Mo₂SSe₂Te (space group No. 156), Bi-on-Te substitution, 1 out of 4; LDA (remark: doubtful); total spin moment ms of the cell: 0.000 μB; largest single-site spin moment (m_max): 0.000 μB
Au₇In₂Ga₂ (space group No. 12); SevenNet-0 (machine-learned potential); formation enthalpy: -0.2 eV atom⁻¹